Calculated properties

HSE06 ΔSCF on r2SCAN+rVV10 geometries gives an F atom (bonded to Al of the surface; the lower in binding energy of 2 such) of reacted MoF6 (split into F4Mo (on Al and N) and 2 × F (on Al)) on bare AlN(10-10) surface (coverage 1.08 × 10¹⁴ cm⁻²) (remark: its lab check passed, but had no case like this; other products may be lower) a core-level F 1s binding energy (from the vacuum level of the adsorbate-free surface, calibrated to one measured line) of 688.28 eV. rev-vdW-DF2 gives CH3CH(CH3)OH adsorbed on Ru(0001) precovered with 1.9 chd per nm² (1.59 nm² cell, chd: 1,3-cyclohexadiene) (remark: this method missed its lab check on clean surfaces; the clean surface's cell may differ in width) a change in adsorption energy from the clean surface (positive if weaker) of 0.15 eV. CCSD(T)//ωB97X-D3(BJ) predicts that the gas-phase dissociative electron attachment e⁻ + BCl2(OtBu) → BCl(OtBu) + Cl⁻ (remark: not checked against measurements) has a thermochemical threshold energy at 0 K of 1.52 eV. r2SCAN meta-GGA predicts that an O vacancy near the interface of GeO2 on Ge(001) (model 2) (1.5 Å into the Ge from interface 1, total charge +1, reaction: Ge-H-Ge → Ge-Ge + H on a nearby anion) (remark: one path at one site in one model; the products have a lower arrangement; only H's modes are counted; not checked against measurements) has a zero-point correction to the forward barrier (with hydrogen) of -0.067 eV, a zero-point correction to the forward barrier (with deuterium) of -0.048 eV, a zero-point correction to the reverse barrier (with hydrogen) of -0.185 eV, a zero-point correction to the reverse barrier (with deuterium) of -0.131 eV, a zero-point correction to the reaction energy (with hydrogen) of 0.118 eV and a zero-point correction to the reaction energy (with deuterium) of 0.083 eV.